Simulation summary

We ran GGA-PBE on substitutional As on the S site (AsS) (site 2 of 3) in rhombohedral ordered SnS1.75Se0.25 (space group R3m) (14.3% As doping) and found that its a is 7.457 angstrom, its c lattice constant is 18.70 angstrom, its average of the 3 shortest interatomic distances from the doping site is 2.744 angstrom and its atomic volume change ΔΩ/Ω_0 is 0.762 %.